Simulation summary

Calculations on a neutral V(P) center (site 1 of 3) in orthorhombic In3P2As (No. 25) (pure-element reservoirs, 24-atom supercell) with DFT-LDA (remark: doubtful: it includes the strain energy of another functional's geometry) yield a formation energy of 2.6 eV.
With PET-OMat-S (machine-learned potential), we obtain for a (101) slab of tetragonal ordered Sr0.5Ca2.5Zn2 (No. 123) (10.8 Å thick film) a γ_surf of 0.6 J/m2.